Computed values

DFT-PBEsol run on Ag1 O2 Pd1 (#166) finished: cell volume per atom = 13.2 Å^3/atom
optB88-vdW run on Ca3 Ge1 Sn2 Te6 (#1) finished: calculated electronic band gap = 0.81 eV